First-principles data

We ran r2SCAN ΔSCF on an added O atom (bonded to 6 Ti at 2.18 to 2.21 Å; 4.2 Å into the electrode from the electrode's outer plane) at O on N's site (4.2 Å into the electrode from the electrode's outer plane) in a stack of monoclinic HfO2(010) sandwiched between TiN(001) electrodes (remark: atoms' shifts narrowly missed their lab check; one small model of the interface; the stack has a lower, rebuilt form; the shift's zero is unsure by a few tenths of an eV; includes this model's interface dipole) and found that its core-level O 1s binding-energy shift (relative to the mean line 3 to 5.5 Å from the metal in the monoclinic HfO2(010) without the defect) is 0.00 eV.

When an O atom (bonded to 2 Si at 1.60 to 1.62 Å with an angle of 149°; 4.3 Å from the defect's centre; 4.2 Å into the amorphous SiO2 from the other interface) at interstitial H (charge -1; 5.3 Å into the amorphous SiO2 from the interface) in a stack of SiO2 on Si(001) under 1.5% biaxial tension is calculated with HSE06 ΔSCF (remark: atoms' shifts narrowly missed their lab check; one small model of the interface), the core-level O 1s binding-energy shift (relative to the same atom without the defect) is -0.53 eV.